{"compound": "Ti5Ru(10-10)", "space_group": "P63/mmc", "system": "14.1-Å-thick slab", "method": "DFT-HSE06", "workfunction [eV]": 3.85}
{"compound": "Mg2Ir3Sb(10-10)", "space_group": "P-3m1", "system": "3.8-Å-thick slab", "method": "DFT-r2SCAN", "workfunction [eV]": 4.00}
{"compound": "Sc3S2(11-20)", "space_group": "R-3m", "system": "3.6-Å-thick slab", "method": "DFT-PBEsol", "workfunction [eV]": 3.18}
{"compound": "Ta2NbWC4", "space_group": "P4mm", "system": "(110) surface, 11.1 Å film", "method": "DFT-HSE06", "workfunction [eV]": 3.77}